Task: estimate the PET-MAD, on a structure that it relaxed and DFT didn't result for a (001) slab of Pt₄Pb₂Si (I4/mmm).
Answer: COOH adsorption energy from relaxation with a machine-learned potential 0.34 eV, HCOO adsorption energy from relaxation with a machine-learned potential -0.78 eV and difference in adsorption energies (COOH minus HCOO) from geometry optimisation with a machine-learning potential 1.12 eV